DFT results

formula	space group	case	method	remark	result
1L MoS₂ on a ZrSiTe electrode	-	-	r2SCAN+rVV10 with HSE06 band edges	this method failed a lab check: a barrier's change between two contacts, against spectra	Ec − EF at the interface 0.786 eV; EF − Ev at the interface 1.29 eV
Cu₃FeS₄	I4̄2m	(001) face	DFT (r2SCAN)	-	surface energy per unit area 0.62 J m-2
Cd₄OS₃	P4̄3m	(210) face	DFT (r2SCAN)	perhaps lowered by a distortion	surface energy per unit area 0.58 J m-2
ZnSTe (Te content 37.5%)–AlAsP (P content 75%) heterointerface (substrate: Ge(110))	-	-	HSE06 + SOC	this method failed a lab check: barrier for electrons	conduction band offset ΔEc (positive if lower in ZnS₀.₆₂₅Te₀.₃₇₅) -0.133 eV